DFT results

When Re$_{\mathrm{Dy}}$ in cubic Dy$_2$O$_3$ (on the 8a site with 6 O neighbours at a mean 2.28 Å) is calculated with HSE06, the nearest-neighbor Re-O distance (charge state +1) is 2.06 Å, the Δr(Re) from the lattice site, q = +1 is 0.00 Å, the nearest-neighbor Re-O distance (charge state 0) is 2.15 Å and the Δr(Re) from the lattice site, q = 0 is 0.00 Å.
We ran r2SCAN on a freestanding 1.42 nm thick membrane with (100) surface orientation, made of AlMo$_3$ in #223 (11 atomic layers, both faces Al/Mo-terminated, 300 K, current along the less conductive in-plane <100> axis, by projection on atomic spheres) and found that its proportion of the total ballistic conductance G$_{bal}$ on the Al and Mo atoms of plane 1 from the top is 17.0 %, its proportion of the total ballistic conductance G$_{bal}$ in atomic plane 2 from the top (a plane of molybdenum) is 9.7 %, its proportion of the total ballistic conductance G$_{bal}$ on the Al and Mo atoms of plane 3 from the top is 11.3 %, its proportion of the total ballistic conductance G$_{bal}$ in atomic plane 4 from the top (a plane of molybdenum) is 4.6 %, its proportion of the total ballistic conductance G$_{bal}$ on the Al and Mo atoms of plane 5 from the top is 7.3 % and its proportion of the total ballistic conductance G$_{bal}$ in atomic plane 6 from the top (a plane of molybdenum) is 4.1 %.
We ran PBEsol on the band of the umbrella of CH3 bonded to three Ru (one mode per cell) at the reacting site before the step Me* → CH2* + H* (earlier: Me is adsorbed alone) on Ru(0001) with no preadsorbed species (1.0 nm² cell) (remark: such values missed their lab check in r2SCAN+rVV10) and found that its ν̃_harm is 1145 cm⁻¹.
We ran rev-vdW-DF2 on the reaction Rh(CH2CHCHCH2)(Cp)* → Rh(CH2CHCHCH)(Cp)* + H* on Rh(111) precovered with 12.7 H per nm² (1.57 nm² cell) (remark: this method missed its lab check on clean surfaces' barriers; an adsorbate's ring lies on the surface, and has nearly left its metal; an adsorbed state may be short-lived) and found that its energy barrier for the surface reaction from the adsorbed initial state is 1.13 eV.
When Pca2₁ ZrO$_2$ with La on 6.25% and Ta on 6.25% of the cation sites ((001) film at +2% biaxial strain, one quasi-random Zr28La2Ta2O64 cell, uniform polarization reversal through the tetragonal structure) is calculated with r2SCAN (remark: not checked against measurements; the tetragonal structure is distorted), the energy of the polarization-reversed state with respect to the starting state, for a fixed dopant arrangement is -7.7 meV per formula unit and the switched charge density along c divided by two (P$_s$) is 37.0 μC/cm2.
We ran ωB97M-V//ωB97X-D3(BJ) on gaseous WO2(OtBu)2 (name: bis(tert-butoxo)dioxotungsten) (remark: not checked against measurements) and found that its vertical ionization potential is 10.34 eV, its adiabatic ionization energy (AIE) is 9.61 eV, its electron affinity (adiabatic) is 0.86 eV and its vertical detachment energy of the anion is 2.03 eV.
When the band of the symmetric C-H stretch of CH3 bonded to Si (3 modes per cell) at the reacting site after the step N-H* + SiMe3(NMe2) → N-SiMe3* + HNMe2 on GaN(10$\bar{1}$0) fully covered with Ga–NH$_2$ and N–H groups (one adsorbate per top-layer Ga or N) (1.0 nm² cell) is calculated with r²SCAN+rVV10 (remark: the product may have lower forms), the lowest harmonic frequency in the band is 2997 cm⁻¹ and the highest harmonic normal-mode frequency within the band is 3023 cm⁻¹.
We ran r²SCAN ΔSCF on an In atom (neighbours O at 2.08, 2.19, 2.19, 2.21, 2.27 and 2.47 Å; nearest metal Ga at 3.12 Å; 3.1 Å from the defect) at interstitial H (charge +1; as a hydroxyl; nearest metals Ga at 2.4 Å, In at 2.6 Å, In at 2.7 Å, In at 2.9 Å and Ga at 3.1 Å) in indium gallium oxide (amorphous, 1 In per 2 Ga) (remark: not checked against measurements; a learned potential made the glass; without the cell's charged background, about 0.2 eV higher per unit of positive charge) and found that its In 3d chemical shift in binding energy, referenced to the average of all In sites in the defect-free film is 0.24 eV.
We ran RPBE//rev-vdW-DF2 on the reaction Pt(CH3)3(Cp)* → Pt(CH3)2(Cp)* + CH3* on Si-terminated PtSi(011) (axes b < a < c) precovered with 5.7 Cl per nm² (1.58 nm² cell) (remark: the surface itself rearranges; it binds differently on the clean surface) and found that its TS energy shift, covered minus clean surface, gas-referenced is 1.28 eV.
We ran transition-state theory on HSE06-D3(BJ)//r²SCAN+rVV10 on the reaction O-H* + MgCp2 → O-Mg(C5H5)* + CpH (first ligand exchange) on anatase TiO$_2$(001) with a terminal hydroxyl coverage of 4.7 OH/nm² (1.28 nm² cell) (remark: r2SCAN+rVV10 missed its lab check on barriers; a structure isn't fully relaxed; charge probably enters the slab's conduction band, so it's sensitive to the k-mesh and method) and found that its log k (base 10, s⁻¹) referenced to the adsorbed state, T = 100 °C is 8.1, its log k (base 10, s⁻¹) referenced to the adsorbed state, T = 200 °C is 9.2, its log k (base 10, s⁻¹) referenced to the adsorbed state, T = 300 °C is 9.9 and its log k (base 10, s⁻¹) referenced to the adsorbed state, T = 400 °C is 10.4.
When a surface Hf atom (bonded to 5 O, and to O of the adsorbate; 1.1 Å below the adsorbate-free surface's top heavy atom) beside intact adsorbed CF3COOH on bare monoclinic HfO2(-111) (coverage 0.76 per nm²) is calculated with r²SCAN ΔSCF on r²SCAN+rVV10 geometries (remark: its lab check passed, but had no case like this; its calibration, in a metal, may not carry over; at best metastable, as a reacted form is lower; a bond of the surface opens; less sure for a transition metal in a compound), the Hf 4f7/2 BE (vs. E$_{vac}$ of the adsorbate-free surface, one-point calibration to experiment) is 21.53 eV.
When an ordered monolayer of the sulfonic acid C18H38O3S (R-SO3H → RSO3* + H*, R = octadecyl, H* on a surface anion) on unfunctionalized MgO(100) (3.79 molecules per nm², 1 per cell) is calculated with optB88-vdW on rev-vdW-DF2 geometries (remark: not checked against measurements), the reaction energy per molecule relative to the uncoated surface and gas-phase molecules (negative = favorable) is -3.93 eV.
We ran r²SCAN with semicore states on an O atom (bonded to 3 In at 2.03 to 2.24 Å) in amorphous InGaZnO_x (In/Ga/Zn molar ratio 5/1/6) (defect-free, quenched sample 6) (remark: such values missed their lab check; a learned potential made the glass) and found that its oxygen-17 quadrupolar coupling C_Q is 4.59 MHz.
We ran r²SCAN+rVV10 on the etch step *GaCl + Cl2(g) → *GaCl-Cl + Cl (on 1 P), where Cl is shared with Ga (Cl2 splitting its Cl-Cl bond; once the site has reacted with 1 Cl2) on (110) face of GaP with no preadsorbed species (1.25 nm² cell) (remark: the molecule first splits at other atoms; the saddle covers only a later part of the step) and found that its Ga-Cl distance at the transition state (a bond that the reaction forms) is 2.81 Å and its TS bond distance of the Cl–Cl bond cleaved in the reaction is 3.18 Å.
We ran LAK on r²SCAN geometries on a Zn atom (bonded to 4 O; 3.64 Å from the defect) at an O vacancy (charge +2; the missing O was bonded to 1 Ga and 3 Zn; nearest metals Zn at 1.7 Å, Ga at 2.3 Å, Ga at 2.6 Å, Zn at 2.8 Å and Zn at 2.8 Å) in amorphous InGaZnO_x (In/Ga/Zn molar ratio 1/3/6) (remark: such values missed their lab check; a learned potential made the glass; includes a lasting rearrangement of the glass; the sign means little, as η is near 1) and found that its nuclear quadrupole coupling constant C_Q of ⁶⁷Zn is 30.8 MHz.
When the reaction La* + 3 HCl(g) + 2 CO(g) → La vacancy holding 3 H + LaCl3(CO)2(g) at a top La atom (originally bonded to 6 O) on pristine hexagonal La$_2$O$_3$(0001) (1.20 nm² cell) is calculated with rev-vdW-DF2//r²SCAN+rVV10 (remark: not checked against measurements; the last uptake includes an O atom's return to its site), the total reaction energy per atom removed is -1.76 eV.
When the reaction N-H* + Hf(NEtMe)4 → N-Hf(NEtMe)3* + HNEtMe (first ligand exchange) on TiN(111) with a full monolayer of NH in the next-layer N positions (0.93 nm² cell) is calculated with RPBE//r²SCAN+rVV10 (remark: not checked against measurements; includes a rearrangement after desorption), the product desorption energy is -1.77 eV.
We ran r2SCAN on 1.56 at.% Cd-substituted Ge (Fd-3m, impurity density 6.8×10²⁰ cm⁻³) (periodic array of neutral dopants, at the undoped r2SCAN lattice, no spin-orbit coupling, conduction band edge taken at L) (remark: the same calculation in HSE06 missed its lab check; the band edge that is followed isn't the host's outermost in this method) and found that its calculated change in E$_g$ with doping (host-like valence edge to host-like conduction edge) is -0.202 eV.
We ran r2SCAN on C$_{\mathrm{O}}$ in ceria (CeO$_2$) in #225 (remark: this charge state isn't settled) and found that its on-site magnetic moment of C in the +1 charge state, integrated over the PAW sphere is 0.14 μB.
We ran HSE06 on V_O in amorphous In-Si-O (In:Si = 5:1 at. ratio) (remark: a learned potential made the glass; not checked against measurements) and found that its standard deviation across sites of the minimum activation energy for a single vacancy jump, in the +2 charge state is 0.43 eV.
We ran RPBE//rev-vdW-DF2 on the reaction Ti(N(CH3)2)2Cl2(g) → 1/2 TiN(s) + C(s) + 1/2 TiCl4(g) + 3/4 N2(g) + 3 CH4(g) (remark: this method missed its lab check, putting depositions too far uphill) and found that its electronic energy of reaction is -2.00 eV, its free energy of reaction, ΔG$_r$, at 200 °C and a partial pressure of 1 bar for each gas is -4.20 eV, its free energy of reaction, ΔG$_r$, at 300 °C and a partial pressure of 1 bar for each gas is -4.60 eV and its free energy of reaction, ΔG$_r$, at 400 °C and a partial pressure of 1 bar for each gas is -4.99 eV.
When a Cl atom (bonded to Si; accepting 2 H bonds from O; one of 2 alike) of intact adsorbed SiH2Cl2 on AlN(0001), with OH on three in four of the top Al atoms and H2O on the rest (coverage 1.00 per nm²) is calculated with HSE06 ΔSCF on r²SCAN+rVV10 geometries (remark: its lab check passed, but had no case like this; the slab has an unscreened polarization field; the surface is metastable, as it has a lower form; the slab's own field lowers the top's lines by roughly 0.55 eV against the substrate's; at best metastable, as a reacted form is lower; a bond of the surface opens), the Cl 2p3/2 BE (vs. E$_{vac}$ of the adsorbate-free surface, one-point calibration to experiment) is 203.12 eV.
When the elementary step *SiH$_3$N(CH$_3$)$_2$ → *SiH$_2$N(CH$_3$)$_2$ + *H on Si-terminated C54-TiSi$_2$(111) in the presence of 1.7 preadsorbed C$_6$H$_6$ per nm² (1.82 nm² cell) is calculated with optB88-vdW//rev-vdW-DF2 (remark: the same calculation in rev-vdW-DF2 missed its lab check on clean surfaces' barriers), the energy barrier for the surface reaction from the adsorbed initial state is 0.04 eV.
When an O atom (bonded to 3 In; 2.73 Å from the defect) at an O vacancy (charge +2; the missing O was bonded to 2 In and 1 Zn; nearest metals In at 2.4 Å, Zn at 2.5 Å, In at 2.6 Å, In at 3.3 Å and In at 3.6 Å) in amorphous InGaZnO_x (In/Ga/Zn molar ratio 10/1/1) is calculated with r2SCAN (remark: not checked against measurements; a learned potential made the glass; the structure isn't a minimum in HSE06; includes a lasting rearrangement of the glass; without the cell's charged background, about 0.2 eV higher per unit of positive charge; with the core hole its sign may differ), the initial-state contribution to the O 1s binding energy shift from the average over O atoms in the defect-free film is -0.10 eV and the initial-state O 1s core-level shift (CLS) from the same atom's binding energy in the pristine structure is -0.06 eV.